Calculated properties

Formula  Space group  Case  Functional  Remark  Result
a-InZnO (In:Zn = 1:1)  -  In atom (with a share of the trapped electrons; neighbours O at 2.10, 2.17, 2.24, 2.37 and 2.49 Å; nearest metal In at 3.07 Å; 1.82 Å from the defect) at an O vacancy with one H 2.2 Å away (charge -1; as H on metal; the missing O was bonded to 2 In and 1 Zn; the metals nearest to the vacant site are In at 1.6 Å, In at 1.8 Å, Zn at 2.3 Å, In at 3.2 Å and In at 3.3 Å)  HSE06 ΔSCF on r2SCAN geometries  not checked against measurements; a learned potential made the glass; the structure isn't a minimum in HSE06; it may ionize in a larger cell; metals trap two of the electrons, and in HSE06 such forms are almost never as stable as charge +1; without the cell's charged background, about 0.2 eV higher per unit of positive charge  In 3d core-level shift (CLS) from the mean In binding energy in the pristine film -0.03 eV
a-InGaO (In:Ga = 3:1)  -  In atom (with a share of the trapped electrons; neighbours O at 2.11, 2.15 and 2.17 Å; nearest metal In at 2.71 Å; 2.01 Å from the defect) at an O vacancy with one H 3.7 Å away (charge -1; as H on metal; the missing O was bonded to 2 In and 1 Ga; the metals nearest to the vacant site are In at 2.0 Å, In at 2.0 Å, In at 3.4 Å, In at 3.4 Å and In at 3.5 Å)  HSE06 ΔSCF on r2SCAN geometries  not checked against measurements; a learned potential made the glass; metals trap two of the electrons, and in HSE06 such forms are almost never as stable as charge +1; without the cell's charged background, about 0.2 eV higher per unit of positive charge  In 3d core-level shift (CLS) from the mean In binding energy in the pristine film -0.13 eV
amorphous In-Ga-Zn oxide (In:Ga:Zn = 2:1:3)  -  In atom (with a share of the trapped electrons; neighbours O at 2.09, 2.13, 2.30 and 2.39 Å; nearest metal Zn at 2.49 Å; 4.04 Å from the defect) at interstitial H (charge -1; as a hydroxyl; nearest metals In at 2.3 Å, In at 2.5 Å, Zn at 2.5 Å, Zn at 2.6 Å and Zn at 2.7 Å)  LAK ΔSCF on r2SCAN geometries  not checked against measurements; a learned potential made the glass; metals trap two of the electrons, and in HSE06 such forms are almost never as stable as charge +1; without the cell's charged background, about 0.2 eV higher per unit of positive charge  In 3d core-level shift (CLS) from the mean In binding energy in the pristine film -0.66 eV
zinc-blende InP  F-43m  P interstitial, charge +3, atom: In with 4 P at 2.54 to 2.83 Å, 5.2 Å from the defect  r2SCAN ΔSCF  such values missed their lab check, which had only other elements; one k-point can split like atoms by about 0.3 eV; less sure, as charge may have moved towards the hole  change in indium 3d binding energy from its perfect-crystal value 0.73 eV; final-state term of the In 3d CLS (referenced to the defect-free bulk) -0.14 eV
In-Ga-Zn oxide (amorphous, 3:1:1 metal atomic ratio)  -  In atom (neighbours O at 2.06, 2.08, 2.29 and 2.35 Å; H at 1.75 Å; nearest metal Zn at 3.14 Å; 1.75 Å from the defect) at an O vacancy holding one H (charge -1; as H on metal; the missing O was bonded to 4 In; nearest metals In at 2.1 Å, In at 2.1 Å, In at 2.5 Å, In at 2.6 Å and In at 2.8 Å)  HSE06 ΔSCF on r2SCAN geometries  not checked against measurements; a learned potential made the glass; it may ionize in a larger cell; metals trap two of the electrons, and in HSE06 such forms are almost never as stable as charge +1; without the cell's charged background, about 0.2 eV higher per unit of positive charge  In 3d core-level shift (CLS) from the mean In binding energy in the pristine film -0.03 eV
amorphous In-Ga-Zn oxide (In:Ga:Zn = 1:3:2)  -  In atom (with a share of the trapped electrons; neighbours O at 2.15, 2.20, 2.31 and 2.61 Å; nearest metal In at 2.87 Å; 5.34 Å from the defect) at interstitial H (charge -1; as a hydroxyl; nearest metals Ga at 2.4 Å, Zn at 2.5 Å, In at 2.6 Å, Zn at 2.8 Å and Zn at 2.8 Å)  r2SCAN ΔSCF  not checked against measurements; a learned potential made the glass; metals trap two of the electrons, and in HSE06 such forms are almost never as stable as charge +1; without the cell's charged background, about 0.2 eV higher per unit of positive charge  In 3d core-level shift (CLS) from the mean In binding energy in the pristine film -0.03 eV
In-Ga-Zn oxide (amorphous, 10:1:1 metal atomic ratio)  -  In atom (neighbours O at 2.08, 2.14, 2.24 and 2.28 Å; H at 1.87 Å; nearest metal In at 3.12 Å; 1.87 Å from the defect) at an O vacancy holding one H (charge +1; as H on metal; the missing O was bonded to 3 In and 1 Zn; nearest metals In at 2.2 Å, In at 2.3 Å, Zn at 2.7 Å, In at 2.7 Å and Zn at 3.6 Å)  LAK ΔSCF on r2SCAN geometries  not checked against measurements; a learned potential made the glass; without the cell's charged background, about 0.2 eV higher per unit of positive charge  In 3d core-level shift (CLS) from the mean In binding energy in the pristine film 0.58 eV
a-InZnO (In:Zn = 2:1)  -  In atom (neighbours O at 2.05, 2.05, 2.12, 2.16 and 2.31 Å; nearest metal Zn at 2.89 Å; 2.26 Å from the defect) at an O vacancy (charge +2; the missing O was bonded to 3 In and 1 Zn; nearest metals In at 2.3 Å, Zn at 2.4 Å, In at 2.7 Å, In at 2.8 Å and In at 3.0 Å)  HSE06 ΔSCF on r2SCAN geometries  not checked against measurements; a learned potential made the glass; includes a lasting rearrangement of the glass; without the cell's charged background, about 0.2 eV higher per unit of positive charge  In 3d core-level shift (CLS) from the mean In binding energy in the pristine film 0.39 eV
bixbyite In₂O₃  Ia-3  O interstitial neighboring Mo substituting for In, charge +3, on the In site with 6 O at 2.13 to 2.23 Å, atom: In with 6 O at 2.08 to 2.41 Å, 3.3 Å from the defect  PBEsol ΔSCF on r2SCAN geometries  such values missed their lab check, which had only other elements  ΔEB(In 3d) relative to the same site in the perfect lattice 1.19 eV; In 3d BE shift referenced to the mean over In sites in the pristine host 1.21 eV
amorphous In-Zn oxide (In:Zn = 5:1)  -  In atom (neighbours O at 2.09, 2.15, 2.21, 2.24, 2.26 and 2.45 Å; nearest metal In at 3.15 Å; 2.52 Å from the defect) at an O vacancy (charge +2; the missing O was bonded to 3 In; nearest metals In at 2.3 Å, In at 2.5 Å, In at 3.2 Å, In at 3.6 Å and In at 3.7 Å)  LAK ΔSCF on r2SCAN geometries  not checked against measurements; a learned potential made the glass; includes a lasting rearrangement of the glass; without the cell's charged background, about 0.2 eV higher per unit of positive charge  In 3d core-level shift (CLS) from the mean In binding energy in the pristine film 0.31 eV
In-Ga-Zn oxide (amorphous, 2:1:2 metal atomic ratio)  -  In atom (with a share of the trapped electrons; neighbours O at 2.11, 2.17, 2.22 and 2.31 Å; nearest metal In at 2.84 Å; 2.1 Å from the defect) at an O vacancy with one H 2.9 Å away (charge -1; as H on metal; the missing O was bonded to 2 Ga and 1 Zn; the metals nearest to the vacant site are In at 2.1 Å, In at 2.1 Å, Zn at 2.2 Å, Zn at 3.3 Å and Ga at 3.4 Å)  LAK ΔSCF on r2SCAN geometries  not checked against measurements; a learned potential made the glass; it may ionize in a larger cell; metals trap two of the electrons, and in HSE06 such forms are almost never as stable as charge +1; includes a lasting rearrangement of the glass; without the cell's charged background, about 0.2 eV higher per unit of positive charge  In 3d core-level shift (CLS) from the mean In binding energy in the pristine film -0.28 eV
In-Ga-Zn oxide (amorphous, 5:1:6 metal atomic ratio)  -  In atom (with a share of the trapped electrons; neighbours O at 2.11, 2.16, 2.22, 2.34 and 2.42 Å; nearest metal In at 2.90 Å; 2.87 Å from the defect) at interstitial H (charge -1; as a hydroxyl; nearest metals Zn at 2.3 Å, Zn at 2.4 Å, Zn at 2.5 Å, In at 2.9 Å and Zn at 2.9 Å)  LAK ΔSCF on r2SCAN geometries  not checked against measurements; a learned potential made the glass; it may ionize in a larger cell; metals trap two of the electrons, and in HSE06 such forms are almost never as stable as charge +1; includes a lasting rearrangement of the glass; without the cell's charged background, about 0.2 eV higher per unit of positive charge  In 3d core-level shift (CLS) from the mean In binding energy in the pristine film -0.46 eV
a-InGaO (In:Ga = 2:1)  -  In atom (neighbours O at 2.06, 2.08, 2.08, 2.13 and 2.26 Å; nearest metal In at 3.10 Å; 2.07 Å from the defect) at an O vacancy (charge +2; the missing O was bonded to 2 In and 2 Ga; nearest metals In at 2.1 Å, Ga at 2.2 Å, In at 2.2 Å, Ga at 2.5 Å and Ga at 3.7 Å)  r2SCAN ΔSCF  not checked against measurements; a learned potential made the glass; without the cell's charged background, about 0.2 eV higher per unit of positive charge  In 3d core-level shift (CLS) from the mean In binding energy in the pristine film 0.16 eV
all-amorphous HfO₂-on-In₂O₃ stack  -  In atom (bonded to 4 O at 2.02 to 2.08 Å; 2.1 Å from the defect's centre; 3.7 Å into the amorphous In2O3 from the interface) at an O vacancy with added 2 H (charge +4; 5.2 Å into the amorphous In2O3 from the interface) in a stack  HSE06 ΔSCF  atoms' shifts narrowly missed their lab check; one small model of the interface; includes a wider rearrangement of the stack; an unsure alignment; the passivant doesn't stay bonded at the defect  In 3d BE shift (reference: mean peak position inside the amorphous In₂O₃, defect absent) 0.33 eV
all-amorphous Al₂O₃-on-InGaZnO₄ stack  -  In atom (bonded to 5 O at 2.11 to 2.38 Å; 4.4 Å from the defect's centre; 0.7 Å into the amorphous Al2O3 from the interface) at an O vacancy with added H (charge +3; 3.4 Å into the amorphous Al2O3 from the interface) in a stack  r2SCAN ΔSCF on HSE06 geometries  atoms' shifts narrowly missed their lab check; one small model of the interface; includes a wider rearrangement of the stack; atoms move off their sites; the passivant doesn't stay bonded at the defect; the band offset between the layers probably has the wrong sign  In 3d BE shift (reference: mean peak position inside the amorphous InGaZnO₄, defect absent) 0.89 eV
a-InGaO (In:Ga = 1:2)  -  In atom (with a share of the trapped electrons; neighbours O at 2.13, 2.24, 2.27 and 2.44 Å; nearest metal In at 2.94 Å; 1.9 Å from the defect) at an O vacancy holding one H (charge -1; as H on metal; the missing O was bonded to 2 In and 1 Ga; nearest metals In at 1.9 Å, In at 1.9 Å, Ga at 1.9 Å, In at 3.3 Å and Ga at 3.5 Å)  LAK ΔSCF on r2SCAN geometries  not checked against measurements; a learned potential made the glass; metals trap two of the electrons, and in HSE06 such forms are almost never as stable as charge +1; without the cell's charged background, about 0.2 eV higher per unit of positive charge  In 3d core-level shift (CLS) from the mean In binding energy in the pristine film -0.39 eV
In-Ga-Zn oxide (amorphous, 3:1:2 metal atomic ratio)  -  metal atom (of those within 4 Å) whose 1s level changes most at an O vacancy (charge +2)  LAK ΔSCF on r2SCAN geometries  not checked against measurements; a learned potential made the glass; without the cell's charged background, about 0.2 eV higher per unit of positive charge; some sites aren't minima in HSE06; some sites include a lasting rearrangement of the glass  mean In 3d core-level binding-energy shift over 17 In sites (relative to the In mean in the defect-free film) 0.45 eV; minimum In 3d core-level shift (CLS) across 17 In sites, referenced to the mean In binding energy in the defect-free film -0.04 eV; shift in In 3d core-electron binding energy (ΔCEBE) from the In average of the film without defects, maximum of 17 indium sites 0.86 eV; site-averaged In 3d CLS in 5-fold oxygen coordination (11 sites, site BE minus mean In BE in the defect-free film) 0.41 eV
amorphous In-Ga oxide (In:Ga = 1:1)  -  In atom (neighbours O at 2.10, 2.11, 2.17, 2.18, 2.19 and 2.21 Å; nearest metal Ga at 3.12 Å; 2.53 Å from the defect) at interstitial H (charge +1; as a hydroxyl; nearest metals In at 2.5 Å, Ga at 2.7 Å, In at 2.7 Å, In at 2.8 Å and Ga at 2.9 Å)  r2SCAN ΔSCF  not checked against measurements; a learned potential made the glass; without the cell's charged background, about 0.2 eV higher per unit of positive charge  In 3d core-level shift (CLS) from the mean In binding energy in the pristine film -0.32 eV
In-Ga-Zn oxide (amorphous, 3:2:1 metal atomic ratio)  -  In atom (neighbours O at 2.05, 2.11, 2.13, 2.13 and 2.64 Å; nearest metal In at 3.21 Å; 2.4 Å from the defect) at an O vacancy (charge +2; the missing O was bonded to 2 In, 1 Ga and 1 Zn; nearest metals In at 2.4 Å, In at 2.5 Å, Ga at 2.6 Å, Zn at 2.9 Å and Zn at 3.0 Å)  HSE06 ΔSCF on r2SCAN geometries  not checked against measurements; a learned potential made the glass; without the cell's charged background, about 0.2 eV higher per unit of positive charge  In 3d core-level shift (CLS) from the mean In binding energy in the pristine film 0.49 eV
simulation model 2 of a non-crystalline SiO₂ layer over non-crystalline InGaZnO₄  -  In atom (bonded to 4 O at 2.04 to 2.11 Å; 1.4 Å from the defect's centre; at the interface) at an O vacancy with added 2 H (charge +2; 1.1 Å into the amorphous SiO2 from the interface) in a stack  HSE06 ΔSCF  atoms' shifts narrowly missed their lab check; one small model of the interface  In 3d chemical shift relative to the same atom in the absence of the defect 1.59 eV
In-Ga-Zn oxide (amorphous, 4:1:1 metal atomic ratio)  -  nearest metal to an H on metal at an O vacancy holding two H (charge +2)  LAK ΔSCF on r2SCAN geometries  not checked against measurements; a learned potential made the glass; without the cell's charged background, about 0.2 eV higher per unit of positive charge; some sites aren't minima in HSE06; some sites include a lasting rearrangement of the glass  mean In 3d core-level binding-energy shift over 6 In sites (relative to the In mean in the defect-free film) 0.21 eV; minimum In 3d core-level shift (CLS) across 6 In sites, referenced to the mean In binding energy in the defect-free film -0.02 eV; shift in In 3d core-electron binding energy (ΔCEBE) from the In average of the film without defects, maximum of 6 indium sites 0.47 eV; mean core-level binding-energy shift ΔEB of In 3d (3 sites bonded to 4 O and 1 H, zero at the In average of the defect-free film) 0.29 eV; mean core-level binding-energy shift ΔEB of In 3d (3 sites bonded to 5 O and 1 H, zero at the In average of the defect-free film) 0.12 eV
amorphous In-Ga-Zn oxide (In:Ga:Zn = 5:1:3)  -  In atom (with a share of the trapped electrons; neighbours O at 2.07, 2.10, 2.26 and 2.29 Å; nearest metal In at 2.83 Å; 1.98 Å from the defect) at an O vacancy holding one H (charge -1; as H on metal; the missing O was bonded to 2 In and 2 Zn; nearest metals In at 1.7 Å, In at 2.0 Å, Zn at 2.3 Å, Zn at 2.9 Å and Ga at 3.6 Å)  r2SCAN ΔSCF  not checked against measurements; a learned potential made the glass; it may ionize in a larger cell; metals trap two of the electrons, and in HSE06 such forms are almost never as stable as charge +1; without the cell's charged background, about 0.2 eV higher per unit of positive charge  In 3d core-level shift (CLS) from the mean In binding energy in the pristine film -0.51 eV
a-InGaO (In:Ga = 1:5)  -  In atom (with a share of the trapped electrons; neighbours O at 2.14, 2.16, 2.29 and 2.41 Å; nearest metal Ga at 2.66 Å; 1.81 Å from the defect) at an O vacancy (charge 0; the missing O was bonded to 1 In and 2 Ga; nearest metals In at 1.8 Å, Ga at 1.8 Å, Ga at 3.0 Å, Ga at 3.1 Å and Ga at 3.5 Å)  LAK ΔSCF on r2SCAN geometries  not checked against measurements; a learned potential made the glass  In 3d core-level shift (CLS) from the mean In binding energy in the pristine film -0.16 eV
In-Ga-Zn oxide (amorphous, 2:1:1 metal atomic ratio)  -  In atom (with a share of the trapped electrons; neighbours O at 2.14, 2.17, 2.21 and 2.39 Å; H at 2.30 Å; nearest metal Zn at 2.88 Å; 1.89 Å from the defect) at an O vacancy with one H 2.6 Å away (charge -1; as H on metal; the missing O was bonded to 2 In and 2 Zn; the metals nearest to the vacant site are Zn at 1.6 Å, In at 1.9 Å, In at 2.1 Å, Zn at 2.5 Å and Zn at 3.5 Å)  LAK ΔSCF on r2SCAN geometries  not checked against measurements; a learned potential made the glass; metals trap two of the electrons, and in HSE06 such forms are almost never as stable as charge +1; without the cell's charged background, about 0.2 eV higher per unit of positive charge  In 3d core-level shift (CLS) from the mean In binding energy in the pristine film 0.03 eV